First-principles data

r2SCAN meta-GGA run on LaRhSe3 (space group Pnma) finished: modulus of elasticity in shear = 40 GPa, elastic modulus (E) = 103 GPa